With r²SCAN, we obtain for a single B atom inserted into amorphous WN (in one cell, at the most stable site, with nearby atoms N 1.45, N 1.47, W 2.34, W 2.35, W 2.35, W 2.68, W 2.71 Å away, without zero-point energy) (remark: not checked against measurements; a most stable site has a host atom moved to another place, and a lower one may have been missed; a learned potential made the glass) a lowest-energy-site solution energy per atom vs. α-rhombohedral B of -1.61 eV.